When an O-site vacancy adjacent to an Y-for-Zr substitution in ordered Hf0.5Zr0.5O2 (No. 7) (on the O site with 1 Hf + 2 Zr neighbours at a mean 2.11 Å, net spin 0 μB at charge +1 and 1 μB at charge 0) is calculated with HISS (remark: the host also self-traps holes; such values missed their lab check), the vertical emission energy for radiative capture of a hole by the defect in charge state 0 is 3.27 eV and the vertical optical transition energy for hole ionization at q = +1 is 5.79 eV.
We ran DD-r2SCAN on an O-site vacancy adjacent to a N-for-O substitution in sapphire (Al2O3) (net spin 0 μB at charge +3 and 1 μB at charge +2, in a metastable form at charge +3) (remark: a lower electronic state was found; such values missed their lab check) and found that its photon energy of vertical emission on electron capture at charge +3, if radiative is 3.68 eV and its vertical optical transition energy for hole ionization at q = +3 is 6.47 eV.
When a Cd-for-Ga substitution in beta-Ga2O3 (on the Ga site with 6 O neighbours at a mean 2.00 Å, net spin 1 μB at charge 0 and 0 μB at charge -1) is calculated with HSE06 (remark: such energies were too low in their lab check), the photon energy of vertical emission on electron capture at charge 0, if radiative is 2.49 eV and the E_opt (vertical), electron photoionization to the conduction band from charge -1 is 3.94 eV.
We ran HISS on interstitial C in baddeleyite (ZrO2) (net spin 1 μB at charge -1 and 0 μB at charge -2, in a metastable form at charge -1) (remark: one charge is never the lowest (negative U); the host also self-traps holes; such values missed their lab check) and found that its vertical emission energy for radiative capture of a hole by the defect in charge state -2 is 2.69 eV and its vertical optical transition energy for hole ionization at q = -1 is 5.06 eV.
We ran r2SCAN on an O-site vacancy adjacent to a Sr-for-Hf substitution in monoclinic HfO2 (No. 14) (on the O site with 3 Hf neighbours at a mean 2.08 Å, net spin 0 μB at charge +2 and 1 μB at charge +1, in a metastable form at charge +1) (remark: one charge is never the lowest (negative U); such energies were too low in their lab check) and found that its photon energy of vertical emission on electron capture at charge +2, if radiative is 0.47 eV and its E_opt (vertical), electron photoionization to the conduction band from charge +1 is 2.76 eV.
When a Ge-for-Hf substitution in zircon-type HfSiO4 (net spin 0 μB at charge 0 and 1 μB at charge -1) is calculated with HISS (remark: one charge is never the lowest (negative U); such values missed their lab check), the photon energy of vertical emission on electron capture at charge 0, if radiative is 1.45 eV, the E_opt (vertical), electron photoionization to the conduction band from charge -1 is 5.16 eV, the vertical emission energy for radiative capture of a hole by the defect in charge state -1 is 3.05 eV and the vertical optical transition energy for hole ionization at q = 0 is 6.76 eV.
When a C interstitial adjacent to a Mg-for-Si substitution in 4H-SiC (on the quasi-cubic site of Si, net spin 1 μB at charge -1 and 0 μB at charge -2) is calculated with HSE06 (remark: such energies were too low in their lab check), the photon energy of vertical emission on electron capture at charge -1, if radiative is 0.13 eV, the E_opt (vertical), electron photoionization to the conduction band from charge -2 is 1.14 eV, the vertical emission energy for radiative capture of a hole by the defect in charge state -2 is 2.00 eV and the vertical optical transition energy for hole ionization at q = -1 is 3.01 eV.
We ran HSE06 on an O interstitial adjacent to a W-for-In substitution in InGaZnO4 (No. 10) (with its cations ordered, on the In site with 6 O neighbours at a mean 2.19 Å, net spin 1 μB at charge +2 and 0 μB at charge +1, in a metastable form at charge +1) (remark: one charge is never the lowest (negative U); such energies were too low in their lab check) and found that its photon energy of vertical emission on electron capture at charge +2, if radiative is 0.51 eV and its vertical optical transition energy for hole ionization at q = +2 is 2.51 eV.